cubic Ti$_3$Tc intermetallic (Fm-3m)
functional: r2SCAN
magnetic moment per atom: 0.7 μB per atom